Calculated properties

crystal  symmetry  case  theory  remark  result
hcp Ru  -  -  r²SCAN  -  density of states N(E) averaged over approximately E<sub>F</sub> ± 0.2 eV 0.752 states/eV per atom; average Fermi velocity 7.151 10⁵ m/s
IrNi<sub>3</sub>Si<sub>4</sub>  Pm, No. 6  (010) biaxial strain, ε = +1.5%  LDA  -  density of states N(E) averaged over approximately E<sub>F</sub> ± 0.2 eV 0.273 states/eV per atom
B2 NiZn  -  -  LDA  -  density of states N(E) averaged over approximately E<sub>F</sub> ± 0.2 eV 0.546 states/eV per atom; average Fermi velocity 4.746 10⁵ m/s
PtTe<sub>2</sub>  P-3m1, No. 164  -  PBE+SOC  -  density of states N(E) averaged over approximately E<sub>F</sub> ± 0.2 eV 0.430 states/eV per atom; average Fermi velocity 5.003 10⁵ m/s
TaNb<sub>3</sub>VN<sub>5</sub>  Cm, No. 8  (001) biaxial strain, ε = -1.2%  PBE  -  density of states N(E) averaged over approximately E<sub>F</sub> ± 0.2 eV 0.133 states/eV per atom
VWO4  Cmmm  at 5 GPa  PBEsol  -  density of states N(E) averaged over approximately E<sub>F</sub> ± 0.2 eV 0.553 states/eV per atom; spin polarisation in the vicinity of the Fermi level 12.58 %; largest atomic spin magnetic moment 1.194 μ_B
NbCrPb  P-62m, No. 189  -  r²SCAN+rVV10  -  density of states N(E) averaged over approximately E<sub>F</sub> ± 0.2 eV 0.653 states/eV per atom; spin polarisation in the vicinity of the Fermi level -23.21 %; largest atomic spin magnetic moment 3.264 μ_B
ReNbTe<sub>4</sub>  P3m1, No. 156  external pressure of 1.5 GPa  rev-vdW-DF2  -  density of states N(E) averaged over approximately E<sub>F</sub> ± 0.2 eV 0.754 states/eV per atom; spin polarisation in the vicinity of the Fermi level 22.26 %; largest atomic spin magnetic moment 0.650 μ_B
B<sub>2</sub>NAs  P-3m1, No. 164  using the B<sub>2</sub>NP cell parameters  LDA  -  density of states N(E) averaged over approximately E<sub>F</sub> ± 0.2 eV 0.183 states/eV per atom
HfSi<sub>3</sub>C<sub>2</sub>Ge<sub>2</sub>  P3m1, No. 156  external pressure of 4 GPa  MS2  -  density of states N(E) averaged over approximately E<sub>F</sub> ± 0.2 eV 0.257 states/eV per atom
HfTiCN  P3m1, No. 156  using the HfZrCN cell parameters  PW91  -  density of states N(E) averaged over approximately E<sub>F</sub> ± 0.2 eV 0.437 states/eV per atom; average Fermi velocity 3.653 10⁵ m/s
rock-salt CdTe  Fm-3m, No. 225  -  PBE  -  density of states N(E) averaged over approximately E<sub>F</sub> ± 0.2 eV 0.421 states/eV per atom; average Fermi velocity 5.739 10⁵ m/s
InTlSe<sub>2</sub>  I4/mcm, No. 140  using the InScSe<sub>2</sub> cell parameters  PBEsol  -  density of states N(E) averaged over approximately E<sub>F</sub> ± 0.2 eV 0.253 states/eV per atom
1T-TiTe2  P-3m1  -  LDA  -  density of states N(E) averaged over approximately E<sub>F</sub> ± 0.2 eV 0.457 states/eV per atom; average Fermi velocity 4.529 10⁵ m/s
TaWS<sub>2</sub>Se<sub>2</sub>  P-6m2, No. 187  +1.6% [11-20] uniaxial strain, lateral dimensions fixed  LDA  -  density of states N(E) averaged over approximately E<sub>F</sub> ± 0.2 eV 0.441 states/eV per atom
InSn  Cmme, No. 67  (100) biaxial strain, ε = -3%  PBEsol  doubtful: the k-mesh, or the interpolation on it, may be too coarse  density of states N(E) averaged over approximately E<sub>F</sub> ± 0.2 eV 0.507 states/eV per atom; average Fermi velocity 9.939 10⁵ m/s
Pt<sub>4</sub>GeSi<sub>3</sub>  Pm, No. 6  (001) biaxial strain, ε = -0.5%  PBE  -  density of states N(E) averaged over approximately E<sub>F</sub> ± 0.2 eV 0.245 states/eV per atom; elastic strain energy 0.633 meV atom⁻¹; mean biaxial stress (tension positive) -1.225 GPa
MoReS<sub>4</sub>  -  ultrathin sheet, uniaxial Δa/a<sub>0</sub> = +0.5%, with a the shortest lattice vector  LDA  -  density of states N(E) averaged over approximately E<sub>F</sub> ± 0.2 eV 0.514 states/eV per atom
CoAgO4  Amm2  on the lattice of CoCuO4  rev-vdW-DF2  -  density of states N(E) averaged over approximately E<sub>F</sub> ± 0.2 eV 0.667 states/eV per atom
HfSnSe4  -  sheet, +2% uniaxial strain along a shortest lattice vector, other dimensions held  PBE  -  density of states N(E) averaged over approximately E<sub>F</sub> ± 0.2 eV 0.205 states/eV per atom; σ<sub>2D</sub> (uniaxial, tensile positive) 0.985 N/m
MnS2  Pnnm  -  PBE  doubtful  density of states N(E) averaged over approximately E<sub>F</sub> ± 0.2 eV 0.237 states/eV per atom
Rh<sub>3</sub>Al  P-6m2, No. 187  using the Co<sub>3</sub>Al cell parameters  LAK  -  density of states N(E) averaged over approximately E<sub>F</sub> ± 0.2 eV 0.859 states/eV per atom; average Fermi velocity 3.815 10⁵ m/s
GdLaNi<sub>4</sub>  F-43m, No. 216  -  PBEsol  -  density of states N(E) averaged over approximately E<sub>F</sub> ± 0.2 eV 0.491 states/eV per atom; spin polarisation in the vicinity of the Fermi level -9.81 %; largest atomic spin magnetic moment 6.779 μ_B
RuIrCuAg  P4mm, No. 99  -  PBEsol  -  density of states N(E) averaged over approximately E<sub>F</sub> ± 0.2 eV 0.610 states/eV per atom; average Fermi velocity 4.344 10⁵ m/s; Drude ħω_p (rms average over x, y and z) 5.022 eV; ħω_p,ab 5.462 eV; unscreened plasma frequency along c 4.000 eV; mean ρ<sub>0</sub> × λ over crystal directions 9.922 10⁻¹⁶ Ω m²